Calculated properties

When Mn5ZnN2 [Cmmm] is calculated with DFT-r2SCAN, the density ρ is 6.39 g/cm³, the energy above the convex hull of competing phases is 10 meV per atom, the cohesive energy is 3.81 eV atom⁻¹ and the density of states at the Fermi level is 0.46 per eV per atom. When Be2SiON2 [C2] is calculated with DFT-r2SCAN, the enthalpy of formation is -1.90 eV atom⁻¹. We ran r2SCAN+DMFT at 600 K with a fixed double counting, paramagnetic on Nb4V3Mn11 [P4/mmm] and found that its band gap of the paramagnetic state from DMFT is 0.0 eV, its max. local √⟨m_z²⟩ (DMFT) is 2.98 μ_B and its largest long-lived local moment of the paramagnet along a single axis from dynamical mean-field theory is 2.39 μ_B. When Li2SrNiCuN2 [I-4m2] is calculated with DFT-PBEsol, the enthalpy of formation is -0.45 eV atom⁻¹. When MoMn2Co3B3(311) [Pmma] is calculated with DFT-r2SCAN, the workfunction is 4.75 eV. When CuCo2O4 [I41/amd] (double counting: following, kelvin: 600) is calculated with r2SCAN+DMFT at 600 K, the relative DMFT spectral weight of the magnetic ions at the poorer gap edge (taken as 0 for no gap or a gap set by a wide band) is 17 %. When Ba3YInSb4 [C2] is calculated with DFT-r2SCAN, the net magnetic moment μ is 0.00 μ_B/atom. We ran DFT-r2SCAN on Ni4SnAs3 [Cmcm] and found that its modulus of rigidity is 55.3 GPa and its Young's modulus of elasticity is 147 GPa. We ran DFT-r2SCAN on MgMn3GeSe2 [P4/nmm] and found that its net magnetic moment μ is 0.00 μ_B/atom. We ran G₀W₀@HSE06 with spin-orbit coupling on Bi2Sb2S3 [R-3m] and found that its signed inversion gap at the G0W0 level (negative when bands are inverted) is -1.32 eV and its class margin from G₀W₀ quasiparticle energies is 0.78 eV. When Gd4O5 [Iba2] is calculated with DFT-r2SCAN, the average volume per atom is 17.8 Å^3/atom. When Mg3Be4As4Se [R-3m] is calculated with AFQMC on cohesion (against r2SCAN+rVV10), the cohesive energy correction ΔE_coh from AFQMC is -0.21 eV atom⁻¹.